Computed values

DFT-PBEsol predicts that a neutral Ga-on-Sn antisite (GaSn) in Sn2GaFe3 (space group P6/mmm, No. 191) (36-atom supercell, elemental reference states) has an E_form of -0.12 eV.
r2SCAN+rVV10 gives neutral interstitial Ni (Ni_{i}) in NiPd3Se4 (space group P4_2/m, No. 84) (32-atom supercell, elemental reference states) an E_form of 1.07 eV.
MACE-MPA-0 (machine-learned potential) gives neutral H in an interstitial position (H_{i}) in InNiRhMg (space group F-43m, No. 216) (32-atom supercell, elemental reference states) an E_form of 0.08 eV.
r2SCAN+SOC predicts that the neutral Ti vacancy (VTi) (6-fold site) in Ti4C3Bi (space group R-3m, No. 166) (32-atom supercell, elemental reference states) (remark: doubtful: it includes the strain energy of another functional's geometry) has an E_form of 6.68 eV.
mBEEF predicts that the neutral Si vacancy (VSi) (site 3 of 4) in Si7C3 (space group I-4m2, No. 119) (carbon-rich, 50 atoms/cell) (remark: doubtful: it includes the strain energy of another functional's geometry) has an E_form of -2.61 eV.
DFT-PBEsol predicts that a neutral C-on-Al antisite (CAl) in Al2Mn2LaC (space group P4/mmm, No. 123) (24-atom supercell, elemental reference states) has an E_form of 1.14 eV.
r2SCAN+D4 gives the neutral S vacancy (VS) (4-fold site) in Bi2S3 (space group P-1, No. 2) (sulfur-rich, 30 atoms/cell) an E_form of 1.72 eV.
optB88-vdW gives the neutral Ta vacancy (VTa) in TaTi2B6 (space group P-31m, No. 162) (54-atom supercell, elemental reference states) (remark: doubtful: it includes the strain energy of another functional's geometry) an E_form of 2.69 eV.
r2SCAN+D3(BJ) predicts that the neutral O vacancy (VO) in InSr3O (space group Pmma, No. 51) (30-atom supercell, elemental reference states) (remark: doubtful: it includes the strain energy of another functional's geometry) has an E_form of 5.74 eV.
r2SCAN+SOC predicts that a neutral Al-on-Ta antisite (AlTa) (site 2 of 2) in AlMoTa2N2 (space group P2_1/m, No. 11) (24-atom supercell, elemental reference states) has an E_form of 0.11 eV.
DFT-r2SCAN predicts that the neutral O vacancy (VO) (site 2 of 4) in Ga4BaO7 (space group C2/c, No. 15) (24-atom supercell, elemental reference states) has an E_form of 4.52 eV.
DFT (LDA) predicts that neutral interstitial Sn (Sn_{i}) in SnScO2 (space group R-3m, No. 166) (28-atom supercell, elemental reference states) (remark: doubtful: it includes the strain energy of another functional's geometry) has an E_form of 2.94 eV.